DFT results

monoclinic ordered SnS0.25Se0.75 (Pm) (at 2 GPa) was studied in rev-vdW-DF2 (remark: doubtful), where its harmonic average of the effective mass of holes over crystal directions equals 0.181 mₑ. Within MACE-MPA-0 (machine-learned potential), monoclinic CoFe (Cm) (+2.4% uniaxial strain along [100], other dimensions held) is found to have an E_strained − E_unstrained of 6.113 meV per atom and an axial stress under uniaxial loading (tensile positive) of 6.895 GPa.